Simulation summary

A surface Ti atom (bonded to 5 N, and to Br of the adsorbate; 0.1 Å above the adsorbate-free surface's top heavy atom; one of 2 alike) beside reacted Br2 (split into 2 × Br (on Ti)) on clean TiN(100) slab (areal coverage of 0.86 per square nanometer) was studied in RPBE ΔSCF on r²SCAN+rVV10 geometries (remark: its lab check passed, but had no case like this; its calibration, in a metal, may not carry over; other products may be lower), where its core-level Ti 2p3/2 binding energy (from the Fermi level, calibrated to one measured line) equals 455.16 eV.
A surface Ti atom (bonded to 8 Si, and to Cl of the adsorbate; level with the adsorbate-free surface's top heavy atom; one of 3 alike) beside reacted SiMeCl3 (split into CH3Cl2Si (on Si and Ti) and Cl (on Ti)) on bare C54-TiSi2(001) (coverage 0.64 per nm²) was studied in r²SCAN ΔSCF on r²SCAN+rVV10 geometries (remark: its lab check passed, but had no case like this; the thin slab distorts; the surface is metastable, as it has a lower form; its calibration, in a metal, may not carry over; other products may be lower), where its core-level Ti 2p3/2 binding energy (from the Fermi level, calibrated to one measured line) equals 453.94 eV.
Within r²SCAN ΔSCF on r²SCAN+rVV10 geometries, a surface Ti atom (bonded to 5 O, and to O of the adsorbate; 0.8 Å below the adsorbate-free surface's top heavy atom) beside adsorbed atomic O on bare anatase TiO2(101) (coverage 0.86 per nm²) (remark: its calibration, in a metal, may not carry over; less sure for a transition metal in a compound) is found to have a core-level Ti 2p3/2 binding energy (from the vacuum level of the adsorbate-free surface, calibrated to one measured line) of 463.25 eV.